Task: estimate the r2SCAN+rVV10 result for Pnma CaZrO3(100) on Im-3m W(110) (remark: this method missed its lab check).
Answer: zero-frequency relative permittivity of the film's bulk crystal in the out-of-plane direction 28.4 and electronic contribution to the film material's bulk dielectric constant along the normal 4.32

Task: estimate the r2SCAN+rVV10 result for Aea2 Si2CN4(100) on Fm-3m Rh(111) (remark: this method missed its lab check).
Answer: zero-frequency relative permittivity of the film's bulk crystal in the out-of-plane direction 5.17 and electronic contribution to the film material's bulk dielectric constant along the normal 2.85

Task: estimate the r2SCAN+rVV10 result for Pm-3m LaAlO3(110) on I4/mmm WSi2(001), which rearranged (remark: this method missed its lab check).
Answer: zero-frequency relative permittivity of the film's bulk crystal in the out-of-plane direction 29.5 and electronic contribution to the film material's bulk dielectric constant along the normal 4.48

Q: What does r2SCAN+rVV10 give for Pca2_1 ZrO2(210) on P-6m2 WN(0001) (remark: this method missed its lab check)?
A: The zero-frequency relative permittivity of the film's bulk crystal in the out-of-plane direction is 22.7 and the electronic contribution to the film material's bulk dielectric constant along the normal is 5.02.